Computed values

Crystal; System; Functional; Remark; Result
O diffusion in bulk bcc Mo; -; r2SCAN; "this method missed its lab check; the path in the bulk is nearly flat, and its top is unsure"; Arrhenius activation energy for diffusion, including any point-defect formation term 0.02 eV
diffusive transport of argon in the bulk of ruthenium; -; RPBE; the same calculation in r2SCAN missed its lab check; Arrhenius activation energy for diffusion, including any point-defect formation term 3.51 eV
Pd diffusion along the Σ5(210)[001] STGB in fcc Rh; -; PBEsol; the same calculation in r2SCAN missed its lab check; "Q ∥ [001] (incl. any defect formation) 2.56 eV; Q ∥ [1-20] (incl. any defect formation) 2.83 eV; activation energy difference relative to bulk diffusion, along the easiest direction -1.38 eV; ΔQ + E_seg for the direction of lowest activation energy, with ΔQ = Qgb − Q_bulk -1.78 eV"
Pt migration in bulk fcc Ir; -; PBEsol; the same calculation in r2SCAN missed its lab check; Arrhenius activation energy for diffusion, including any point-defect formation term 4.53 eV
intergranular diffusion of O along the Σ9 (114)[1-10] symmetric tilt boundary in fcc Au; -; PBEsol; the same calculation in r2SCAN missed its lab check; "Q ∥ [1-10] (incl. any defect formation) 0.24 eV; Q ∥ [22-1] (incl. any defect formation) 0.78 eV; activation energy difference relative to bulk diffusion, along the easiest direction -0.39 eV; ΔQ + E_seg for the direction of lowest activation energy, with ΔQ = Qgb − Q_bulk -0.93 eV"
H diffusion along the coincidence interface of Cu(111) with β-Si3N4(0001); periodic interface cell with 9:1 surface cells, 0° between the lattices, Si3N4 strain -0.3% × -0.3%; RPBE; "the same calculation in r2SCAN missed its lab check; an idealized interface"; "Q ∥ [-101] (incl. any defect formation) 0.67 eV; Q ∥ [1-21] (incl. any defect formation) 0.67 eV; activation energy difference relative to bulk diffusion, along the easiest direction 0.36 eV; ΔQ + E_seg for the direction of lowest activation energy, with ΔQ = Qgb − Q_bulk -0.17 eV"
Al diffusion along the coincidence interface of Ru(0001) with Si-terminated 3C-SiC(111); periodic interface cell with 4:3 surface cells, 30° between the lattices, SiC strain 1.4% × 1.4%; PBEsol; "the same calculation in r2SCAN missed its lab check; an idealized interface"; "Q ∥ [2-1-10] (incl. any defect formation) 3.88 eV; Q ∥ [01-10] (incl. any defect formation) 3.88 eV"
N diffusion in bulk Cu; -; PBEsol; the same calculation in r2SCAN missed its lab check; Arrhenius activation energy for diffusion, including any point-defect formation term 1.08 eV
Mg diffusion along the coincidence interface of Cu(111) with two sheets of graphene; 12:13 surface unit cell match, twist angle 16.1°, graphene strain -1.5% and -1.5%; RPBE+D4; "the same calculation in r2SCAN missed its lab check; an idealized interface; its electronic state is unsure; its dispersion energy is unsure"; "Q ∥ [-101] (incl. any defect formation) 1.41 eV; Q ∥ [1-21] (incl. any defect formation) 1.41 eV; activation energy difference relative to bulk diffusion, along the easiest direction -0.93 eV; ΔQ + E_seg for the direction of lowest activation energy, with ΔQ = Qgb − Q_bulk -2.01 eV"
Al diffusion along the coincidence interface of Cu(111) with Ti(0001); matched at 4:3 surface cells, rotated by 30°, Ti strained by -0.6% and -0.6%; RPBE; "the same calculation in r2SCAN missed its lab check; an idealized interface"; "Q ∥ [-101] (incl. any defect formation) 1.35 eV; Q ∥ [1-21] (incl. any defect formation) 1.35 eV"
diffusion of Zn along the Ru(0001)–TiN(111) coincidence boundary, TiN being Ti-terminated; periodic interface cell with 16:13 surface cells, 13.9° between the lattices, TiN strain 0.3% × 0.3%; r2SCAN; "this method missed its lab check; an idealized interface"; "Q ∥ [2-1-10] (incl. any defect formation) 3.61 eV; Q ∥ [01-10] (incl. any defect formation) 3.61 eV; activation energy difference relative to bulk diffusion, along the easiest direction -1.11 eV; ΔQ + E_seg for the direction of lowest activation energy, with ΔQ = Qgb − Q_bulk -1.63 eV"